First-principles data

HISS gives Sc replacing Sn (Sc_Sn) in rutile tin(IV) oxide (total magnetic moment 1 μB for q = 0 and 0 μB for q = -1) a configuration-coordinate difference ΔQ between the q = 0 and q = -1 equilibrium geometries of 3.24 amu^½ Å and a peak atomic displacement for the 0/-1 charge-state pair of 0.18 angstrom.
HISS predicts that Al on N's site in wurtzite AlN (P63mc) (net spin 0 μB at charge +4 and 1 μB at charge +3) (remark: the same atoms are lower as another defect; one charge is never the lowest (negative U); an unsure charge correction) has a configuration-coordinate difference ΔQ between the q = +4 and q = +3 equilibrium geometries of 5.11 amu^½ Å and a peak atomic displacement for the +4/+3 charge-state pair of 0.75 angstrom.
DD-r2SCAN predicts that the C-La pair (C_O–La_Hf) in monoclinic hafnium(IV) oxide (#14) (on O bonded to 4 Hf at 2.20 Å on average, magnetization 0 μB per cell at charge -1 and 1 μB per cell at charge -2, not the lowest-energy form at charge -2) has a configuration-coordinate difference ΔQ between the q = -1 and q = -2 equilibrium geometries of 5.65 amu^½ Å and a peak atomic displacement for the -1/-2 charge-state pair of 0.53 angstrom.
r2SCAN predicts that the C-vacancy pair (C_N–V_N) in β-trisilicon tetranitride (N sites: CN = 3 to Si, d_avg = 1.73 Å, and CN = 3 to Si, d_avg = 1.74 Å, M = 1 μB (q = -1), 0 μB (q = -2), metastable at q = -2) (remark: the pair isn't bound at some charges) has a configuration-coordinate difference ΔQ between the q = -1 and q = -2 equilibrium geometries of 2.42 amu^½ Å and a peak atomic displacement for the -1/-2 charge-state pair of 0.32 angstrom.
r2SCAN predicts that the Zn-vacancy pair (Zn_In–V_In) in bixbyite diindium trioxide (#206) (first In site 6-coordinate by O, mean 2.18 Å, second In site 6-coordinate by O, mean 2.19 Å, spin-only moments 4 μB (charge +2) and 3 μB (charge +1)) (remark: the same atoms are lower as another defect; the spin is unsure; one charge would lose its carrier to a band) has a configuration-coordinate difference ΔQ between the q = +2 and q = +1 equilibrium geometries of 1.45 amu^½ Å and a peak atomic displacement for the +2/+1 charge-state pair of 0.11 angstrom.
r2SCAN predicts that the S-C pair (S_C–Cᵢ) in 4H-carborundum (quasi-cubic (k) C site, total magnetic moment 1 μB for q = +3 and 0 μB for q = +2, metastable configuration for q = +2) (remark: the pair isn't bound at some charges) has a configuration-coordinate difference ΔQ between the q = +3 and q = +2 equilibrium geometries of 2.18 amu^½ Å and a peak atomic displacement for the +3/+2 charge-state pair of 0.47 angstrom.
r2SCAN gives F on N's site next to S on N's site in wurtzite GaN (P63mc) (net spin 0 μB at charge +3 and 1 μB at charge +2, in a metastable form at charge +3) (remark: one charge is never the lowest (negative U); the pair isn't bound at some charges) a configuration-coordinate difference ΔQ between the q = +3 and q = +2 equilibrium geometries of 4.10 amu^½ Å and a peak atomic displacement for the +3/+2 charge-state pair of 0.60 angstrom.
r2SCAN predicts that an O vacancy (V_O) in tetragonal germanium(IV) oxide (total magnetic moment 0 μB for q = +2 and 1 μB for q = +1) (remark: one charge is never the lowest (negative U)) has a configuration-coordinate difference ΔQ between the q = +2 and q = +1 equilibrium geometries of 2.26 amu^½ Å and a peak atomic displacement for the +2/+1 charge-state pair of 0.18 angstrom.
HISS gives W at a substitutional site (W_C) in carbon (#227) (total magnetic moment 0 μB for q = +2 and 1 μB for q = +1) a configuration-coordinate difference ΔQ between the q = +2 and q = +1 equilibrium geometries of 7.13 amu^½ Å and a peak atomic displacement for the +2/+1 charge-state pair of 0.50 angstrom.
r2SCAN predicts that As on Si's site next to Te on Si's site in diamond cubic Si (Fd-3m) (net spin 1 μB at charge +2 and 0 μB at charge +1) (remark: it has rearranged away from the named sites; the pair isn't bound at some charges; one charge would lose its carrier to a band) has a configuration-coordinate difference ΔQ between the q = +2 and q = +1 equilibrium geometries of 5.89 amu^½ Å and a peak atomic displacement for the +2/+1 charge-state pair of 0.61 angstrom.
HSE06 gives a H interstitial defect (Hᵢ) in boron nitride (#216) (spin-polarized, total moment 1 μB at charge state 0 and 0 μB at charge state -1, not the lowest-energy structure but a metastable one at charge state 0) a configuration-coordinate difference ΔQ between the q = 0 and q = -1 equilibrium geometries of 1.39 amu^½ Å and a peak atomic displacement for the 0/-1 charge-state pair of 0.39 angstrom.
DD-r2SCAN gives vanadium replacing Zn in zincite (zinc monoxide) (total magnetic moment 0 μB for q = +3 and 1 μB for q = +2) a configuration-coordinate difference ΔQ between the q = +3 and q = +2 equilibrium geometries of 2.32 amu^½ Å and a peak atomic displacement for the +3/+2 charge-state pair of 0.10 angstrom.
DD-r2SCAN predicts that the Ta-H pair (Ta_Hf–Hᵢ) in hafnium zirconate (#7) (total magnetic moment 0 μB for q = +2 and 1 μB for q = +1) (remark: one charge is never the lowest (negative U); the pair isn't bound at some charges) has a configuration-coordinate difference ΔQ between the q = +2 and q = +1 equilibrium geometries of 1.66 amu^½ Å and a peak atomic displacement for the +2/+1 charge-state pair of 0.13 angstrom.
HSE06 predicts that C_Si near the SiO₂/4H-SiC polar-face interfaces (model 3) (site bonded to 3 C + 1 O, 0.8 Å into 4H-SiC from interface 1 on its Si face (0001) against SiO₂) (remark: one site in one model; its rebonding leaves an atom further out short of a bond; this method missed its lab check; includes rebonding) has a configuration-coordinate difference ΔQ between the +2 and 0 charge states of 13.9 amu^½ Å.
HSE06 gives the Hf-O pair (Hf_In–Oᵢ) in indium gallium zinc oxide (#10) (cation-ordered model, 6-fold O-coordinated In site, mean neighbour distance 2.19 Å, spin moment 0 μB at charge +1 and 1 μB at charge 0, higher-energy local minimum at charge +1) (remark: one charge is never the lowest (negative U)) a configuration-coordinate difference ΔQ between the q = +1 and q = 0 equilibrium geometries of 4.23 amu^½ Å and a peak atomic displacement for the +1/0 charge-state pair of 0.32 angstrom.
DD-r2SCAN predicts that Fe replacing Y (Fe_Y) in cubic yttrium sesquioxide (6-fold O-coordinated Y site, mean distance 2.28 Å, total magnetic moment 3 μB for q = +2 and 4 μB for q = +1) has a configuration-coordinate difference ΔQ between the q = +2 and q = +1 equilibrium geometries of 2.27 amu^½ Å and a peak atomic displacement for the +2/+1 charge-state pair of 0.29 angstrom.